crystal & system & theory & lowest Wiberg bond order from Ge to the ligand's O & highest Wiberg bond order from Ge to the ligand's O & min. Ge–O(hydroxo) Wiberg bond order (WBO) & maximum Ge–OH Wiberg bond index \\
\hline
aqueous [Ge(H3SiO4)2(OH)2] & tetrahedral, singlet, ligand bound by 2 O, protonated at O ×6; ligand, in any protonation state: silicate & ωB97M-V/SMD//B3LYP-D4 with no outer waters & 0.71 & 0.72 & 0.79 & 0.82 \\